MnCoPtNi [Pmmm, #47]
functional: DFT (PBEsol)
remark: doubtful
density of states within about 0.2 eV of the Fermi level: 1.265 states/eV per atom
spin polarisation near the Fermi level: 16.42 %

GaBSb2 [R3m, #160]
functional: SCAN
remark: doubtful
density of states within about 0.2 eV of the Fermi level: 0.036 states/eV per atom

InBAs2 [R3m, #160]
functional: r2SCAN+D4
density of states within about 0.2 eV of the Fermi level: 0.051 states/eV per atom

CuPt [P-6m2]
functional: DFT (PBE)
density of states within about 0.2 eV of the Fermi level: 0.429 states/eV per atom
mean Fermi velocity: 7.422 10⁵ m/s

Ca2PbSnO6 [P4/mmm]
functional: revPBE+D3(BJ)
remark: doubtful
density of states within about 0.2 eV of the Fermi level: 0.022 states/eV per atom

gamma-MoC, +0.5% uniaxial strain along [0001]
functional: DFT (PBE)
density of states within about 0.2 eV of the Fermi level: 0.217 states/eV per atom
mean Fermi velocity: 5.444 10⁵ m/s
energy relative to the unstrained cell: 0.595 meV/atom
uniaxial stress, positive in tension: 3.951 GPa

In2B2N3P [Pmm2]
functional: rev-vdW-DF2
density of states within about 0.2 eV of the Fermi level: 0.414 states/eV per atom

CsRbCuInCl6 [F-43m, #216]
functional: DFT (PBEsol)
remark: doubtful
density of states within about 0.2 eV of the Fermi level: 0.082 states/eV per atom

YMnSi [P4/nmm, #129]
functional: DFT (PBE)
density of states within about 0.2 eV of the Fermi level: 0.746 states/eV per atom
spin polarisation near the Fermi level: -42.91 %
largest spin moment on one atom: 1.956 μB

GeRuSe4 [Cmmm, #65], at 0.5 GPa
functional: DFT (PBE)
density of states within about 0.2 eV of the Fermi level: 0.824 states/eV per atom

ZrTiSiGe [Pmm2, #25]
functional: DFT (PBEsol)
density of states within about 0.2 eV of the Fermi level: 0.403 states/eV per atom

MnFeAs [P-62m], +1.5% biaxial strain in the (10-10) plane, other dimensions held
functional: DFT (PBE)
remark: doubtful
density of states within about 0.2 eV of the Fermi level: 0.445 states/eV per atom
spin polarisation near the Fermi level: -10.91 %
energy relative to the unstrained cell: 6.185 meV/atom

NbPdCo2Si4 [Pm], at 8 GPa
functional: DFT (PBEsol)
density of states within about 0.2 eV of the Fermi level: 0.450 states/eV per atom

Sr2ZrNbO6 [Amm2], at 2 GPa
functional: RPBE
remark: doubtful
density of states within about 0.2 eV of the Fermi level: 0.233 states/eV per atom

Cu3Au-type Ni3Mn
functional: DFT (PBEsol)
density of states within about 0.2 eV of the Fermi level: 1.149 states/eV per atom
mean Fermi velocity: 2.380 10⁵ m/s
spin polarisation near the Fermi level: 12.45 %
largest spin moment on one atom: 3.067 μB
measured: ordered moment 3.2 μB (for Mn, ordered alloy)

SnSiGe2 [Fmm2], +3% biaxial strain in the (001) plane
functional: DFT (PBEsol)
density of states within about 0.2 eV of the Fermi level: 0.097 states/eV per atom
energy relative to the unstrained cell: 13.69 meV/atom
mean in-plane stress, positive in tension: 2.670 GPa

W3Ge2Si4 [Fmm2], +1.6% biaxial strain in the (010) plane, other dimensions held
functional: DFT (PBEsol)
remark: doubtful
density of states within about 0.2 eV of the Fermi level: 0.156 states/eV per atom

La2Sb [I4/mmm], -1% biaxial strain in the (001) plane
functional: BLYP
density of states within about 0.2 eV of the Fermi level: 1.399 states/eV per atom

SiGe [R-3m], on the lattice of SiSn
functional: DFT (PBE)
remark: doubtful
density of states within about 0.2 eV of the Fermi level: 0.032 states/eV per atom

Cu2ZnSnSTe3 [P1], -2.4% uniaxial strain along [001]
functional: DFT-LDA
remark: doubtful
density of states within about 0.2 eV of the Fermi level: 0.048 states/eV per atom

Ga4NPSb2 [R3m], at 1 GPa
functional: DFT (PBE)
density of states within about 0.2 eV of the Fermi level: 0.156 states/eV per atom

MoW2 [I4/mmm, #139]
functional: PBE+SOC
density of states within about 0.2 eV of the Fermi level: 0.495 states/eV per atom
mean Fermi velocity: 7.122 10⁵ m/s

Ag5InSnSb [Pmm2]
functional: PW91
density of states within about 0.2 eV of the Fermi level: 0.330 states/eV per atom

PtNiSi2 [Pmn21, #31], -1.6% biaxial strain in the (001) plane
functional: DFT (PBE)
density of states within about 0.2 eV of the Fermi level: 0.293 states/eV per atom